Zn5S2Te3 in No. 119; HISS; calculated smallest direct gap: 2.542 eV
Al2Ge2O7 in C2/m; HSE06; calculated smallest direct gap: 5.786 eV